{"formula": "the reaction CH3C(CH2)CH2* → tmm* + H* on Al-terminated RuAl(100)", "case": "tmm: trimethylenemethane", "xc": "RPBE//rev-vdW-DF2", "remark": "not checked against measurements", "reaction energy (each species adsorbed separately) [eV]": -0.03}
{"formula": "the reaction Mo(C2H4)Cp2Cl* → MoCp2Cl* + C2H4* on Mo(110)", "xc": "optB88-vdW//rev-vdW-DF2", "remark": "this method puts whole depositions too far uphill", "reaction energy (each species adsorbed separately) [eV]": -0.06}
{"formula": "bare WC(0001), ending in W", "case": "reaction SiMe3(NMe2) → SiMe3* + NMe2* (SiMe3(NMe2) = (dimethylamino)trimethylsilane), 0.88 nm² cell", "xc": "r²SCAN+rVV10", "remark": "not checked against measurements", "reaction energy (from the separated reactants to the adsorbed products, with the surface annealed) [eV]": -2.48}
{"formula": "formation of 2 O* from surface-bound O2 on the (111) facet of Rh with 1.9 Cp rings per nm² already adsorbed", "case": "1.57 nm² cell", "xc": "RPBE//rev-vdW-DF2", "remark": "not checked against measurements", "reaction energy (each species adsorbed separately) [eV]": -2.37}